## Sn<sub>5</sub>PbSe<sub>2</sub>S<sub>4</sub> (C2)
r²SCAN results
remark: doubtful: the cell and its end members may not have kept one structure
ΔE<sub>mix</sub> vs. C2/m PbSn<sub>5</sub>Se<sub>6</sub> and C2/m PbSn<sub>5</sub>S<sub>6</sub>: 2.187 meV per atom

## Gd2Si2O7 (P21/c)
GGA-PBEsol results
a-axis length: 4.715 Å
length of lattice vector b: 10.98 Å
length of lattice vector c: 5.641 Å
theoretical density: 5.516 g/cm^3
average nearest-neighbor distance: 1.752 Å
β angle of the conventional unit cell: 95.86 deg
measured: Gd2Si2O7 (Pna21): density 5.46 g/cm³ (X-ray density)

## Nb<sub>2</sub>TaSiC<sub>4</sub> (P3m1), neutral vacant tantalum site (Va<sub>Ta</sub>), calculated in a cell of 32 atoms
LAK results
density of states within about 0.4 eV of the Fermi energy: 0.364 states/eV per atom

## Cs2NaErF6 (I4/mmm), K substituting for Cs, 1 in 6
GGA-PBEsol results
remark: not the ground state
maximum atom-resolved spin moment: 2.896 Bohr magnetons

## alpha-strontium metasilicate, boron-on-silicon substitution (B<sub>Si</sub>) (site 1 of 2), substituted fraction x = 1/6
TASK results
total magnetization of the cell: 1 Bohr magnetons
maximum atom-resolved spin moment: 0.431 Bohr magnetons

## Sr<sub>2</sub>SiO<sub>4</sub> (strontium orthosilicate) (Fddd), (0 0 1)-oriented surface, 9.7 Å thin film
SevenNet-l3i5 (machine-learned potential) results
surface energy per unit area: 0.7 J/m^2

## Sn<sub>4</sub>InCu<sub>2</sub>Au (P-3m1)
GGA-PBEsol results
remark: without LO-TO splitting
maximum zone-center phonon frequency (no LO-TO splitting): 187 1/cm

## In<sub>4</sub>Ni<sub>3</sub> (C2/m)
GGA-PBEsol results
remark: without LO-TO splitting
maximum zone-center phonon frequency (no LO-TO splitting): 230 1/cm

## (1 0 1) Al<sub>2</sub>ZnSc<sub>3</sub> surface (P4/mmm), 12.5 Å thin film
HISS results
calculated bandgap energy: 0.0 eV

## MgZr2N3 (Pnma), (001) surface, 9.5 Å film
GGA-PBEsol results
work function: 2.8 eV

## Sn<sub>2</sub>TaZrS<sub>8</sub> (P2/m), neutral tin self-interstitial (Sn<sub>i</sub>), calculated in a cell of 24 atoms
r²SCAN+D3(BJ) results
max. displacement of host atoms: 2.964 Å

## PbBi<sub>2</sub>SnO<sub>6</sub> (R3)
GGA-PBEsol results
a-axis length: 5.955 Å
length of lattice vector c: 30.88 Å
theoretical density: 8.825 g/cm^3
average nearest-neighbor distance: 2.174 Å
mean Bi–neighbor distance (3 nearest neighbors): 2.297 Å

## Zr<sub>3</sub>S<sub>5</sub>Te, bromine-on-sulfur substitution (Br<sub>S</sub>) (site 1 of 2) in a sheet, substituted fraction x = 1/20
r²SCAN results
a-axis length: 6.482 Å
geometric thickness (center to center of the outermost atoms): 3.595 Å
⟨d<sub>NN</sub>⟩ (dopant site, 3-fold coordination): 2.878 Å
relative variation of the area per atom: -0.185 %

## PtCoWTi (Pmmm), scandium-on-titanium substitution (Sc<sub>Ti</sub>), substituted fraction x = 1/8
GGA-PBEsol results
ΔE<sub>sub</sub>: 0.7 eV

## Ba2Ir2Al7In (P2/m)
GGA-PBEsol results
remark: doubtful
density of states within about 0.4 eV of the Fermi energy: 0.335 states/eV per atom

## Ni<sub>3</sub>PdSe<sub>6</sub> (R3), neutral vacant selenium site (Va<sub>Se</sub>) (site 2 of 2), calculated in a cell of 30 atoms
r²SCAN results
density of states within about 0.4 eV of the Fermi energy: 0.587 states/eV per atom

## ordered Sn<sub>0.6</sub>Ge<sub>0.4</sub>S<sub>0.4</sub>Se<sub>1.6</sub> (Cm), freestanding sheet, 2-layer slab
r²SCAN+D3(BJ) results
energy of cleavage: 0.3 J/m^2

## PdNi2Sn4 (C2/m)
PET-OMat-S (machine-learned potential) results
G<sub>Hill</sub>: 38.41 GPa
polycrystalline Young's modulus (Hill): 101.3 GPa
ν<sub>H</sub>: 0.319
polycrystalline longitudinal sound velocity: 4.100 km/s
v<sub>t</sub> (polycrystal): 2.113 km/s
elastic Debye temperature θ<sub>D</sub>: 262.8 K

## ZrSbSe (C2/m), molybdenum-on-antimony substitution (Mo<sub>Sb</sub>), substituted fraction x = 1/10
HSE results
density of states within about 0.4 eV of the Fermi energy: 0.189 states/eV per atom

## Al<sub>2</sub>Cu<sub>9</sub>Sc (C2/m), neutral vacant copper site (Va<sub>Cu</sub>) (6-fold site), 36 atoms per supercell, pure elements as reference
GGA-PBEsol results
defect formation energy: 0.4 eV

## (1 0 1) RhCa<sub>2</sub> surface (I4/mcm), 9.2 Å thin film
r²SCAN results
density of states within about 0.2 eV of the Fermi energy: 0.626 states/eV per atom

## Ga<sub>2</sub>Au<sub>4</sub>Mg<sub>2</sub>Sr<sub>3</sub> (P-3m1), neutral vacant strontium site (Va<sub>Sr</sub>) (12-fold site), 33 atoms per supercell, pure elements as reference
HSE results
remark: doubtful: it includes the strain energy of another functional's geometry
defect formation energy: 3.0 eV

## (11-20) Nb<sub>2</sub>BAs surface (P6<sub>3</sub>/mmc), 5.0 Å thin film
r²SCAN results
work function: 4.2 eV

## ordered PtSe<sub>1.5</sub>Te<sub>0.5</sub> (C2/m), freestanding sheet, 3-layer slab
r²SCAN results
remark: doubtful: the gap is so narrow that the bands may be crossed or inverted
calculated E<sub>g</sub>^dir: 0.205 eV